DFT results

| compound | case | method | remark | log10 of the reactive uptake coefficient at 300 °C, excluding site blocking by the layer |
|---|---|---|---|---|
| CH3CH2I* → CH3CHI* + H* on Ru(0001) with 1.3 2,4-dimethylpentadienyl ligands per nm² preadsorbed | 1.59 nm² cell, dmpd: 2,4-dimethylpentadienyl | harmonic transition-state theory on rev-vdW-DF2 | this method missed its lab check on clean surfaces' barriers; any barrier to entering the layer is left out; only an estimate, as no saddle converged; further bonds break past the saddle | -0.1 |